{"compound": "Hf2SnS4Se2", "space_group": "Cm", "method": "rev-vdW-DF2", "mean atomic volume [Å³/atom]": 24}
{"compound": "Ga4NiPd2Ca(10-10) surface", "space_group": "#166", "system": "6.0 Å thick layer", "method": "PBEsol", "DOS near E_F (about ±0.2 eV) [states/eV per atom]": 0.522}
{"compound": "Ni9Sc2Ba", "space_group": "#166", "method": "PBEsol", "ΔH_f [eV/atom]": -0.2}
{"compound": "TlPdLa", "space_group": "#157", "method": "r²SCAN+SOC", "DOS near E_F (about ±0.4 eV) [states/eV per atom]": 0.606}